Calculated properties

[r²SCAN on r²SCAN+rVV10 geometries] Si30B8O72 model of borosilicate glass with four B for every 15 Si, one CO2 molecule (remark: not checked against measurements; the glass is a bond-switching model; in some cells a lower site may be missing): solution energy at the lowest site (from the free gas, negative if bound, median over 5 cells) = -0.19 eV
[r²SCAN+rVV10] a free-standing (100) film of 6 cation layers cut from non-polar orthorhombic (Pbcn) HfO2, indexed on a 4.9 × 5.7 × 5.2 Å cell, at -3% biaxial strain, bare (remark: not checked against measurements; it may have no barrier to the lower form; only metastable): surface stress along the cell's 5.05 Å edge (positive if tensile) = 4.65 N/m, surface stress perpendicular to the cell's 5.05 Å edge (positive if tensile) = 11.37 N/m, magnitude of the shear surface stress along the cell's 5.05 Å edge = 2.92 N/m
[HSE06 on r²SCAN geometries] amorphous In-Ga-O with In:Ga = 1:5, Ga atom (neighbours O at 1.81, 1.88 and 2.00 Å; nearest metal Ga at 2.81 Å; 3.19 Å from the defect) with the most spin in its sphere at an O vacancy holding one H (charge 0; as H on metal; the missing O was bonded to 3 Ga; nearest metals Ga at 2.1 Å, Ga at 2.3 Å, Ga at 2.5 Å, Ga at 3.2 Å and In at 3.4 Å) (remark: not checked against measurements; a learned potential made the glass; this method's Ga and In couplings were 30 to 70% too small in two measured radicals; the isotropic part lacks core polarization; this form is never the stable one in HSE06): isotropic ⁶⁹Ga hyperfine coupling = 2750 MHz, principal ⁶⁹Ga hyperfine value (smallest in size) = 2677 MHz, principal ⁶⁹Ga hyperfine value (middle in size) = 2680 MHz, principal ⁶⁹Ga hyperfine value (largest in size) = 2893 MHz
[binary-encounter-Bethe (BEB) theory on Hartree-Fock orbitals with an ωB97M-V threshold] gaseous TaF3Cl2, name: dichlorotrifluorotantalum (remark: not checked against measurements): total electron-impact ionization cross section at 15 eV = 0.356 Å²
[TASK on r²SCAN geometries] GaAlAs2 (P-4m2) with Zn on 6.25% of the Al sites (6.8×10²⁰ cm⁻³), ordered alloy, periodic array of neutral dopants, at the undoped r2SCAN lattice, no spin-orbit coupling (remark: not checked against measurements): band velocity relative to the undoped band's (corrected for the array's band folding, at the Fermi surface) = 0.99, spectral weight kept by the unfolded band (at the Fermi surface) = 91 %, share of the band on Zn (at the Fermi surface) = 3.0 %, share of the band on the replaced atom before doping (at the Fermi surface) = 0.5 %
[PW6B95-D3(BJ)//ωB97X-D3(BJ)] gas-phase ligand exchange Ta(N(CH3)2)5 + AlH(CH3)2 → TaH(N(CH3)2)4 + Al(N(CH3)2)(CH3)2 (remark: not checked against measurements): reaction enthalpy at 298 K = -25.7 kJ/mol
[RPBE//rev-vdW-DF2] reaction Cu(Me-amd)* → Cu(CH3NC(CH3)NCH2)* + H* on Al/Cu-terminated η2-CuAl(001) (axes b < c < a), Me-amd: N,N'-dimethylacetamidinate (remark: this method puts whole depositions too far uphill): reaction energy (each species adsorbed separately) = 0.13 eV
[r²SCAN] germanium (space group Fd-3m, no. 227), N interstitial at the perfect screw dislocation, Burgers vector 1/2⟨110⟩, line along ⟨110⟩, core structure: glide set, reconstructed with a double period, one defect per 16.1 Å of line (remark: this method missed its lab check in Si; the clean dislocation would itself be charged): binding energy to the dislocation (positive if they attract, charge -1) = 1.96 eV
[r²SCAN on HSE06 geometries] wurtzite AlN (space group P63mc), B on Al's site next to interstitial N, charge +2, spin 1/2, about Cs symmetry, nucleus: Al with 4 N at 1.85 to 1.90 Å, 2.6 Å from the atom with the most spin: quadrupole coupling eQVzz/h of ²⁷Al = 7.08 MHz, net spin on the atom (in its Voronoi cell) = 0.004 electrons
[r²SCAN] the asymmetric 28° grain boundary (-5 5 -6)/(-1 1 -4) in θ-CuAl2: excess volume per area = 0.04 Å
[HSE06 on r²SCAN geometries] amorphous InGaZnO_x (In/Ga/Zn molar ratio 10/1/1), O atom (bonded to 4 In at 2.14 to 2.26 Å), non-defective cell, melt-quench realization 7 (remark: such values missed their lab check; a learned potential made the glass): quadrupole coupling C_Q of ¹⁷O = 2.81 MHz
[G0W0@ωB97X-D3(BJ)//ωB97X-D3(BJ)] gaseous MnCp(CO)(CNMe), name: carbonyl(cyclopentadienyl)(methyl isocyanide)manganese (remark: not checked against measurements; a ground state's spin is unsure): binding energy of occupied level 1 (counted from the highest, with levels of like energy grouped) = 5.9 eV, binding energy of occupied level 2 (counted from the highest, with levels of like energy grouped) = 6.2 eV, binding energy of occupied level 3 (counted from the highest, with levels of like energy grouped) = 6.6 eV, binding energy of occupied level 4 (counted from the highest, with levels of like energy grouped) = 7.3 eV, binding energy of occupied level 5 (counted from the highest, with levels of like energy grouped) = 7.6 eV, binding energy of occupied level 6 (counted from the highest, with levels of like energy grouped) = 8.7 eV
[harmonic transition-state theory on r²SCAN+rVV10//rev-vdW-DF2] the reaction CN* → C* + N* on Si/Ti-terminated Ti5Si3(0001) (remark: the same calculation in rev-vdW-DF2 missed its lab check on barriers; run without spin, with rev-vdW-DF2's change with spin added; the program warned about an electronic state; an adsorbed atom has sunk below the surface): log10 of the backward rate constant in s⁻¹ (300 °C, per site at unit coverages) = -47.7
[r²SCAN] gallium phosphide (space group P6_3mc, no. 186), (10-10) surface, wurtzite, 20.0 Å thick slab, relaxed (1×1) surface cell, cleaved across the 2.22 Å interlayer spacing, mixed Ga/P termination on both faces, Ga atom 0.67 Å below the topmost atom: outward displacement from the bulk site = -0.47 Å, lateral displacement from the bulk site = 0.33 Å, Bader charge = 0.82 e, shortest Ga-P distance = 2.243 Å
[PBEsol] h-BN (space group P63/mmc), N on B's site next to O on N's site, at the measured lattice, charge +1, Cs symmetry, atom: the defect's N, with 2 N as neighbours: single-atom (Einstein) wavenumber (stiffest axis, with all other atoms held) = 984 cm-1
[HSE06 + one-dimensional multiphonon theory] alpha-alumina (space group R-3c, no. 167), native Al interstitial (Al_i), μ_tot(q = 0) = 1 μB, μ_tot(q = -1) = 0 μB, q = -1 in a metastable atomic configuration (remark: a lower electronic state was found; such values missed their lab check badly, and real capture can be far faster): direct multiphonon capture cross-section at 300 K (electron capture at charge 0) = 7.6e-16 cm², direct multiphonon capture cross-section at 150 K (electron capture at charge 0) = 3.6e-16 cm², direct multiphonon capture cross-section at 450 K (electron capture at charge 0) = 1.4e-15 cm², direct multiphonon capture coefficient at 300 K (electron capture at charge 0) = 1.4e-08 cm³/s, activation energy of the capture cross-section near 300 K (electron capture at charge 0) = 0.04 eV
[TASK] an O vacancy with added N near the interface of amorphous HfO2 on amorphous InGa3Zn2O8, 5.8 Å into the amorphous HfO2 from interface 1 (remark: one site in one model; shallow levels aren't counted; the defect moves or rebonds away from this site; includes a wider rearrangement of the stack; a more oxidized form may be more stable): stable charge with the Fermi level at the VBM of amorphous InGa3Zn2O8 = 5 e
[r²SCAN+rVV10] PtSe2/In2Te3 heterobilayer with polar α-In2Se3-type In2Te3, 30°-twisted 2×2-on-√3×√3 heterostructure, misfit strain in the polar layer, its octahedral side in contact, its dipole directed away from PtSe2 (remark: not checked against measurements): conduction band offset (PtSe2's edge minus the polar layer's) = 0.521 eV, conduction band edge of PtSe2 relative to the vacuum below the polar layer = -3.289 eV
[ωB97M-V/C-PCM//B3LYP-D4] Sn–O bond-breaking reaction of HCl with the Sn(CH3)(OH)2-OSn(OH)2CH3 cluster (Sn-oxo photoresist model) in water, 3 extra explicit H2O, [preassociated etchant] = 1 M, via initial coordination of the entering group to the metal (remark: this method missed its lab check; the change with temperature is unreliable; the vibrations don't confirm a saddle; the metal has fewer neighbors than in many solids, so may react far more easily than its film; the metal may hold too few waters; ωB97M-V's barriers on metals are below measured ones; forms with a further bridge, which can be much lower, were left out): log10 of the Eyring rate per bond in s⁻¹ (80 °C, 1 mol/L of preassociated etchant) = 10.1
[LAK on r²SCAN geometries] amorphous Ga-Zn-O with Ga:Zn = 5:1, O atom (bonded to 2 Ga and 1 Zn; 3.28 Å from the defect) (the higher in coupling of 2 such) at an O vacancy (charge +2; the missing O was bonded to 3 Ga and 1 Zn; nearest metals Ga at 1.9 Å, Ga at 2.3 Å, Zn at 2.5 Å, Ga at 2.8 Å and Ga at 3.0 Å) (remark: such values missed their lab check; a learned potential made the glass; includes a lasting rearrangement of the glass): quadrupole coupling C_Q of ¹⁷O = 4.93 MHz
[HSE06-D3(BJ)//r²SCAN+rVV10 with a ωB97M-V cluster correction] 2×1-reconstructed Ge(001), otherwise H-terminated, reaction Si3H8(g) → Si2H5* + SiH3* (dissociative adsorption; Si2H5 goes to the Ge atom and SiH3 to the Sn atom) at the two atoms of one dimer (bare Ge and bare Sn), 2.56 nm² slab cell (remark: r2SCAN+rVV10 missed its lab check on barriers; one fragment hasn't reached its own site; other bonds change too): reverse barrier = 0.39 eV
[rev-vdW-DF2 with HSE06 band edges] silicon carbodiimide nitride (space group Aea2, no. 41), Re incorporated on the Si sublattice (Re_Si), each chemical potential set to the energy per atom of the pure element (remark: not checked against measurements): formation energy with Fermi level in mid gap = 5.97 eV, most stable charge with Fermi level in mid gap = 0.00 e
[rev-vdW-DF2] rhodium replacing one silicon atom in the topmost atomic plane of the cobalt/silicon-terminated (100) surface of CoSi: height of Rh above the clean surface's top atoms = 0.19 Å, displacement of Rh from the lattice site = 0.27 Å, distance from Rh to the nearest Co = 2.44 Å, distance from Rh to the nearest Si = 2.57 Å, Bader charge of Rh = -0.31 e, largest displacement of a host atom = 0.13 Å
[r²SCAN] molybdenum (space group Im-3m, no. 229), Ta_Mo-C_i pair, cell with 108 lattice sites, defect–defect distance 3.53 Å, 2 bridging host atoms, C 6-fold coordinated to Mo (remark: not checked against measurements): binding energy (positive if they attract) = 0.051 eV